{"compound": "Al4 Pd2 Sc3", "space_group": "P-6", "method": "TPSS", "remark": "doubtful: it includes the strain energy of another functional's geometry", "formation energy [eV per atom]": -0.72}
{"compound": "Co1 Ge2 Ti2 (100) surface", "space_group": "P4/mbm", "system": "thickness t = 12.1 Å", "method": "DFT-HSE06", "remark": "doubtful: it includes the strain energy of another functional's geometry", "surface energy [J/m²]": 1.91}
{"compound": "D011 NiAl3", "system": "Fe_Al (3-fold site), 1-in-24 replacement", "method": "PET-OMat-S (machine-learned potential)", "substitution energy [eV]": 0.35}
{"compound": "IrRh7", "space_group": "Fm-3m", "system": "neutral Rh vacancy (next to 2 Ir and 10 Rh), 32-atom cell, Rh-rich", "method": "DFT-PBEsol", "formation energy [eV]": 2.10}